First-principles data

Compound; Case; Theory; Remark; Impurity segregation energy with respect to the substitutional position in bulk Ir (negative = attractive) [eV]
Ta at the Σ3 (111)[1-10] symmetric tilt grain boundary in fcc Ir; substituting for Ir 2.2 Å from the boundary plane, one solute atom per 0.77 nm²; r²SCAN; this method missed its lab check; -0.11